SnCaBa in Pnma, elements: Ca and Sn by DFT (r2SCAN) -> lowest Ca–Sn antisite pair formation energy 4.21 eV
Bi8GeSi7O28 in Cm by r2SCANh -> ΔH_f -2.15 eV per atom
UCr2O6 in P-31m, (10-11) surface plane by DFT (r2SCAN) -> ΔE_H* (anion site) -1.50 eV
Ba2PrGaS5 in Fmmm by DFT (r2SCAN) -> average volume per atom 25.5 Å³ per atom
Sc5C in R-3m by DFT (r2SCAN) -> elongation of the equilibrium morphology 1, flatness of the Wulff polyhedron 1.17, area-weighted mean surface energy from the Wulff construction 1.259 J/m^2, nanoparticle formation energy (size 5 nm) -0.029 eV per atom, Wadell sphericity of the Wulff polyhedron 0.92
Ta2BaO6 in P-31m, (10-12) surface plane by DFT (r2SCAN) -> γ_surf 0.72 J/m^2
ReTaHf in Imma, (110) surface plane by DFT (r2SCAN) -> γ_surf 3.19 J/m^2
GaHf3N2 in P63/mmc, (10-10) surface by RPBE (remark: on (10−10), next to Ga and Hf, at a higher saddle than the lowest, with the bond at 1.95 Å) -> RPBE transition-state energy for N2 dissociation 1.14 eV